Calculated properties

compound & case & functional & remark & result \\
\hline
clean W(110) & reaction [C2H3O2]* + Mo(PhEt)2 → [C2H3O2]Mo(PhEt)* + PhEt (Mo(PhEt)2 = bis(ethylbenzene)molybdenum) at a full inhibitor layer of acetic acid (bound by AcOH → C2H3O2* + ½ H2; 7.4 per nm²), less one molecule per cell,, simulation cell cross-section 1.48 nm² & optB88-vdW//r2SCAN+rVV10 & not checked against measurements & reaction energy (from the separated reactants to the separated products) 2.13 eV \\
SiHI* → SiI* + H* on Si-terminated TiSi(210) (b < c < a) & - & r2SCAN+rVV10//rev-vdW-DF2 & not checked against measurements & reaction energy (each species adsorbed separately) 0.30 eV \\
amorphous SiO$_2$ with 4.1 OH/nm² & reaction O-H* + Hf(NO3)4 → O-Hf(NO3)3* + HNO3 at a full inhibitor layer of bis(dimethylamino)dimethylsilane (bound by SiMe2(NMe2)2 + H* → SiC4H12N* + C2H7N; 2.1 per nm²), simulation cell cross-section 1.45 nm² & r2SCAN+rVV10 & not checked against measurements; one patch of a glass that a learned potential made; the slab has a lower form & reaction energy (from the separated reactants to the separated products) 0.72 eV \\
otherwise clean Si(001)-2×1, with one Ge atom in the nearest like top site that isn't bonded to the site & reaction Cl* + H* → HCl(g) (recombinative desorption) at neighbouring atoms of two dimers in one row (Si-Cl and Si-H), 2.36 nm² cell & HSE06-D3(BJ)//r2SCAN+rVV10 & not checked against measurements & reaction energy (to the separated products) 2.52 eV \\
clean Ru(0001) & reaction [C2H3O2]* + AlMe3 → Me* + [C2H3O2]AlMe2* (AlMe3 = trimethylaluminium) at a full inhibitor layer of acetic acid (bound by AcOH → C2H3O2* + ½ H2; 7.6 per nm²), simulation cell cross-section 1.57 nm² & rev-vdW-DF2//r2SCAN+rVV10 & not checked against measurements; a chelated product may be lower & reaction energy (from the separated reactants to the adsorbed products) -0.70 eV \\
clean Mo(110) & reaction Mo(cht)(CO)3 → Mo(cht)(CO)2* + CO* (Mo(cht)(CO)3 = tricarbonyl(cycloheptatriene)molybdenum) at a full inhibitor layer of pyridine (bound by pyridine → C5H4N* + ½ H2; 4.6 per nm²), less one molecule per cell,, simulation cell cross-section 1.54 nm² & optB88-vdW//r2SCAN+rVV10 & not checked against measurements; a spectator ligand has slipped on or left its metal; the inhibitors move aside, over an unknown barrier & reaction energy (from the separated reactants to the adsorbed products) -1.48 eV \\
the reaction C2H5* → C2H4* + H* on Al/Ni-terminated NiAl(110) & - & r2SCAN+rVV10//rev-vdW-DF2 & not checked against measurements & reaction energy (each species adsorbed separately) -0.15 eV \\
the reaction SiOC(CH3)(CHC(CH3)(O))* → acac* + Si* on Si-terminated NiSi2(111) & acac: acetylacetonate & RPBE//rev-vdW-DF2 & not checked against measurements & reaction energy (each species adsorbed separately) -0.09 eV \\
cleavage of adsorbed OH into coadsorbed H and O on an Rh(111) surface with a preexisting O coverage of 11.9 nm⁻² & cell cross-section 1.01 nm^2 & r2SCAN+rVV10//rev-vdW-DF2 & not checked against measurements; the slab's lower magnetic state isn't used & reaction energy (each species adsorbed separately) 0.46 eV \\
the reaction Cu(hfac)(cod)* + H* → Cu(cod)* + Hhfac* on Cu(111) & Hhfac: hexafluoroacetylacetone (enol), cod: 1,5-cyclooctadiene, hfac: hexafluoroacetylacetonate & rev-vdW-DF2 & this method puts whole depositions too far uphill & reaction energy (each species adsorbed separately) -0.01 eV \\
the reaction Ta(NH2)Cl3* → TaCl3* + NH2* on N-terminated ε-TaN(10-11) & - & rev-vdW-DF2 & this method puts whole depositions too far uphill & reaction energy (each species adsorbed separately) -0.43 eV \\
reaction Mo((CH3)3CN)(N(CH3)2)* → Mo(N(CH3)2)* + (CH3)3CN* on Si-terminated Mo3Si(110) & - & r2SCAN+rVV10//rev-vdW-DF2 & this method puts whole depositions too far uphill & reaction energy (each species adsorbed separately) 0.37 eV \\